First-principles data

Within DFT-LDA, a 2D slab of ordered InTe0.5Se0.5 (both in-plane lattice constants changed by +3%) (remark: doubtful) is found to have an ionization energy of 5.88 eV. A 2D slab of hafnium tin sulfide HfSnS4 was studied in GGA-PBEsol, where its ionization energy equals 6.50 eV. A 2D slab of ZrSSe (using the PtSSe cell parameters) was studied in GGA-PBEsol, where its ionization energy equals 5.58 eV. Within GGA-PBE, a 2D slab of BiSbS3 is found to have an ionization energy of 5.97 eV. A 2D slab of indium aluminum gallium selenide In3Al2GaSe6 was studied in GGA-PBEsol (remark: doubtful), where its ionization energy equals 6.07 eV. Within r²SCAN, a 2D slab of chromium germanium telluride (both in-plane lattice constants changed by -2.4%) is found to have an ionization energy of 4.67 eV. A sheet of TaOBrI was studied in HSE, where its ionization energy equals 5.78 eV. Within PW91, a sheet of ZrAsBr (+2.4% uniaxial strain in its plane, at right angles to a shortest lattice vector) (remark: doubtful) is found to have an ionization energy of 5.26 eV.